DFT results

We ran ωB97M-V//ωB97X-D3(BJ) on the gas-phase dissociation ScEtCl2⁺ → ScCl2⁺ + C2H5 (remark: not checked against measurements) and found that its dissociation energy at 0 K is 1.52 eV.